Simulation summary

| Compound | System | Functional | Remark | Result |
|---|---|---|---|---|
| cleavage of the Si–H bond in SiH(SiH3)2-H (Si cluster model) by aqueous HF2⁻ | 1 further explicit water, etchant at 1 mol/L, associative path | DLPNO-CCSD(T)/CBS//B3LYP-D4 plus ωB97M-V/SMD solvation | this method missed its lab check; B3LYP-D4 and ωB97M-V disagree, so the saddle may be misplaced; with so few waters the separated reactants lie too high, so the etchant seems too reactive | Gibbs energy barrier at 25 °C (largest rise from the reactants or any minimum reached first) 88.4 kJ/mol; log10 of the Eyring rate per bond in s⁻¹ (25 °C, 1 mol/L of etchant) -2.7 |
| amorphous In-Ga-Zn oxide (In:Ga:Zn = 1:1:2) | Zn atom (bonded to 4 O; 3.62 Å from the defect) at an O vacancy (charge +2; the missing O was bonded to 1 Ga and 2 Zn; nearest metals Zn at 2.4 Å, Zn at 2.5 Å, Ga at 3.0 Å, Zn at 3.6 Å and Zn at 3.6 Å) | HSE06 on r2SCAN geometries | such values missed their lab check; a learned potential made the glass | quadrupole coupling C_Q of ⁶⁷Zn 14.2 MHz |
| gas-phase dissociative electron attachment e⁻ + BBr3(PMe3) → BBr3⁻ + PMe3 | - | ωB97M-V//ωB97X-D3(BJ) | not checked against measurements | thermochemical threshold energy at 0 K 0.72 eV |
| amorphous SiOₓ with x = 1.5 (modelled as Si44O66) | reaction Si-Si + HF → Si-F + H-Si of one molecule with one Si-Si bond, at one 2.37 Å bond picked for a low product, with the attacked Si bonded to 3 O and 1 Si, and the leaving Si to 2 O and 2 Si at angles of 99°, 109° and 117° to the bond | r2SCAN+rVV10 | not checked against measurements; the glass is a bond-switching model | energy of the molecule beside the bond before it reacts (relative to the free gas and the empty glass) -0.34 eV |
| an isolated pair of neutral K and Pt atoms | lowest electronic state found, head-on collision, by centre-of-mass energy | scalar-relativistic ωB97M-V | not checked against measurements | distance of closest approach (at 300 eV) 0.851 Å; distance of closest approach (at 1000 eV) 0.622 Å; distance of closest approach (at 3000 eV) 0.439 Å |
| CC(O)C(O)O(a) → CCO(a) + CO2(a) on the copper (111) surface | - | RPBE//rev-vdW-DF2 | not checked against measurements | reaction energy (each species adsorbed separately) -2.22 eV |
| free-standing h-BN monolayer with one B vacancy, the 3 atoms bordering it swapped for O, plus one Ti adatom | at the highest point of the minimum-energy path through the sheet | r2SCAN+rVV10 | - | distance from the sheet's mid-plane 1.47 Å; Bader charge of Ti 0.86 e; Hirshfeld moment of Ti 2.56 μB; net spin moment 2 μB; shortest Ti-O distance 1.93 Å; deformation energy of the sheet 4.59 eV |
| otherwise H-terminated Si(110) | band of the Si-H stretch of SiH bonded to Ge (one mode per cell) at the reacting site after the step SiH3* → SiH* + H2(g) (at two bonded surface atoms (Ge-SiH3 and Ge-H)), slab model with a cell area of 1.3 nm² | r2SCAN+rVV10 | not checked against measurements; this method's intensities are noisy on Si and Ge, and weak ones by twofold or more; the product may have lower forms | infrared intensity (per cell, field normal to the surface) 7.4 km/mol |